compound  case  method  remark  lg(D / cm² s⁻¹) at 100 °C, Fermi level at E_C, with trapping at charge 0  lg(D / cm² s⁻¹) at 200 °C, Fermi level at E_C, with trapping at charge 0  lg(D / cm² s⁻¹) at 300 °C, Fermi level at E_C, with trapping at charge 0  lg(D / cm² s⁻¹) at 400 °C, Fermi level at E_C, with trapping at charge 0
an O vacancy in amorphous InGaZnO4 of low density (5.53 g/cm³)  168-atom sample no. 4  HISS + transition-state theory with r2SCAN prefactors  a learned potential made the glass; not checked against measurements; corrected for the glass's own relaxation  -31.3  -24.6  -20.2  -17.1